We ran r2SCAN+rVV10 on Sr2RhZn [R3m] and found that its bulk modulus is 28 GPa. When Y8C3O2 [C2/m, No. 12] is calculated with LDA, the bulk modulus is 92 GPa. We ran GGA-PBEsol on PrIr3B2 [P6/mmm] and found that its bulk modulus is 248 GPa. We ran r2SCAN+rVV10 on Ti3WC4 [R-3m] and found that its bulk modulus is 297 GPa. When Ba6VO8 [Fm-3m, No. 225] is calculated with r²SCAN, the bulk modulus is 82 GPa. We ran r²SCAN on Ba2Nb5O9 [P4/mmm, No. 123] and found that its bulk modulus is 194 GPa. When CaPd4Al8 [I4/mmm, No. 139] is calculated with r2SCAN+rVV10, the bulk modulus is 127 GPa. When BiGaTeO6 [P312, No. 149] is calculated with r²SCAN, the bulk modulus is 151 GPa.